DFT results

- rhombohedral OPYZn (R-3m, No. 166), substitutional Zr impurity at the Y site: r²SCAN with HSE06 band edges number of unpaired electrons in the +1 charge state 0.00, number of unpaired electrons in the 0 charge state 1, number of unpaired electrons in the -1 charge state 0.00
- monoclinic Ba3F3N (P2_1/m, No. 11), (001) surface, terminated by Ba over F, from the bulk band edges: r2SCAN E_vac − E_VBM 2.54 eV
- rhombohedral C5N3Zr8 (R-3m, No. 166): r2SCAN Zr–C nearest-neighbor distance 2.32 angstrom, Zr–N nearest-neighbor distance 2.34 angstrom
- rhombohedral ordered CdTe0.75Se0.25 (R3m, No. 160), Te-on-Cd antisite, Wyckoff 3a (0, 0, 0.74), at the chemical potential limit that most favors the defect: r²SCAN+rVV10 with HSE06 band edges energy of formation for net charge +2 with the electron chemical potential at the VBM 1.11 eV, energy of formation for net charge +1 with the electron chemical potential at the VBM 1.18 eV, energy of formation for net charge 0 with the electron chemical potential at the VBM 1.54 eV, energy of formation for net charge -1 with the electron chemical potential at the VBM 2.53 eV, energy of formation for net charge -2 with the electron chemical potential at the VBM 3.61 eV